First-principles data

Compound & Case & Method & Remark & Highest harmonic wavenumber of H [cm-1] & q_Bader(H) [e] \\
\hline
H_O (one H on an O site) in amorphous In-Ga-Sn oxide with In:Ga:Sn = 4:1:1 & defect charge -1, Ga–H bond of 1.64 Å, H to nearest O 2.53 Å & r2SCAN & a learned potential made the glass; this method's wavenumbers just missed their lab check & 1562 & -0.50 \\
H_O in a-SnZnO (Sn:Zn = 1:1) & Sn–H–Sn bridge in charge state +1, bonds of 1.76 and 2.19 Å, min. H···O separation 2.31 Å & r2SCAN & a learned potential made the glass; this method's wavenumbers just missed their lab check & 1711 & -0.42 \\
H interstitial in amorphous In-Ga-Sn-O (In:Ga:Sn = 1:1:1) & defect charge -1, Sn–H bond of 1.69 Å, H to nearest O 2.17 Å & r2SCAN & a learned potential made the glass; this method's wavenumbers just missed their lab check & 1969 & -0.21 \\
H_O (one H on an O site) in amorphous In-Ga-Zn oxide with In:Ga:Zn = 3:1:1 & Zn–H–Zn bridge in charge state -1, bonds of 1.60 and 1.68 Å, min. H···O separation 2.60 Å & r2SCAN & a learned potential made the glass; this method's wavenumbers just missed their lab check & 1904 & -0.45 \\
hydrogen interstitial (H_i) in amorphous Ga-Zn oxide with Ga:Zn = 1:5 & Zn–H–Zn bridge in charge state -1, bonds of 1.61 and 1.76 Å, min. H···O separation 2.60 Å & r2SCAN & a learned potential made the glass; this method's wavenumbers just missed their lab check & 1732 & -0.42 \\
hydrogen interstitial (H_i) in amorphous In-Mg oxide with In:Mg = 5:1 & In–H–In bridge in charge state -1, bonds of 1.77 and 2.28 Å, min. H···O separation 2.39 Å & r2SCAN & a learned potential made the glass; this method's wavenumbers just missed their lab check & 1632 & -0.42 \\
hydrogen interstitial (H_i) in amorphous In-Sn oxide with In:Sn = 9:1 & defect charge -1, H bridging Sn and In at 1.81 and 1.99 Å respectively, H to nearest O 2.50 Å & r2SCAN & a learned potential made the glass; this method's wavenumbers just missed their lab check & 1623 & -0.42 \\
H_O (one H on an O site) in amorphous In-W-Zn oxide with In:W:Zn = 3:1:2 & Zn–H–Zn bridge in charge state +1, bonds of 1.66 and 1.68 Å, min. H···O separation 2.48 Å & r2SCAN & a learned potential made the glass; this method's wavenumbers just missed their lab check & 1416 & -0.42 \\